crystal; space group; case; theory; result
In2Ba3O6; I4/mmm; (001) biaxial strain, ε = -0.8%; r²SCAN; "median energy of optical transitions 8.197 eV; strain energy 1.721 meV per atom; mean in-plane normal stress in the tension-positive convention -1.755 GPa"
Ta4Co5; I4/mmm; -; EAM (force field); "VRH shear modulus G 68.62 GPa; Hill-averaged Young's modulus 185.4 GPa; elastic stiffness coefficient c11 315.1 GPa; elastic stiffness coefficient c12 104.5 GPa; elastic stiffness coefficient c13 194.2 GPa; elastic stiffness coefficient c33 256.9 GPa"
MnPdPtO6; P-31c; -; PBEsol+DMFT; "max. long-lived d moment (PM state) 2.975 Bohr magnetons; largest unscreened (instantaneous) d-shell local moment 3.165 Bohr magnetons"
Pb4Zn2Se5Te; P3m1; -; PBE0; computed VBM–CBM gap 1.71 eV